Calculated properties

compound, space group, functional, phonon energy below which half of the resistivity at 77 K lies [meV]
β-nickel monoaluminide, -, DFT-r2SCAN, 17
rhombohedral Sc₂GeSe, R-3m, DFT-r2SCAN, 21
orthorhombic Y₃Zn₁₁, Immm, DFT-r2SCAN, 11
tetragonal La₂Zn₇In, P-4m2, DFT-r2SCAN, 9.5
Sr2Sn2AsP, P4mm, DFT-r2SCAN, 7.3
cubic Sr₃Ta₄O₁₂, Im-3, PBEsol + SOC, 17
L12 lanthanum tristannide, -, PBEsol + SOC, 8.2
CuAu-type NaBi, -, PBEsol + SOC, 6.5
L12 Ni₃Ge, -, DFT-r2SCAN, 14
C54 TiGe2, Fddd, DFT-r2SCAN, 17
Sr3Pd7B2, R-3m, DFT-r2SCAN, 12
orthorhombic Sc₄S₃, Cmmm, DFT-r2SCAN, 19
orthorhombic BaIn, Cmcm, DFT-r2SCAN, 8.3
hexagonal Y₅Ge₃, P6₃/mcm, DFT-r2SCAN, 12
orthorhombic Hf₃C₂N, Immm, PBEsol + SOC, 18
zirconium tin carbide MAX phase, -, PBEsol + SOC, 13
orthorhombic SrMg₂Pd, Cmcm, DFT-r2SCAN, 10
tetragonal Ta₄NbW, P4/mmm, PBEsol + SOC, 14
orthorhombic YNiAl₃, Pnma, DFT-r2SCAN, 17
cubic VW₂Mo, F-43m, DFT-r2SCAN, 21
hexagonal ordered Sc₁.₅In₀.₅N, P6₃/mmc, DFT-r2SCAN, 11
orthorhombic YNiSi, Pnma, DFT-r2SCAN, 15
B1 scandium antimonide, -, PBEsol + SOC, 11
L12 Cu3Ag, Pm-3m, DFT-r2SCAN, 13
monoclinic Ca₂Zn₃Ga, Cm, DFT-r2SCAN, 12
LaNiAg, Cmcm, DFT-r2SCAN, 9.8
tetragonal YCo₂B₂, I4/mmm, DFT-r2SCAN, 19
CrB-type niobium monoboride, Cmcm, DFT-r2SCAN, 27
fluorite-type PtAl2, Fm-3m, PBEsol + SOC, 9.9
CrB-type zirconium monosilicide, -, DFT-r2SCAN, 21
monoclinic Ti₄CN₃, P2/c, DFT-PBEsol, 27
orthorhombic Ba₄PdZn₃, Pmm2, DFT-r2SCAN, 5.5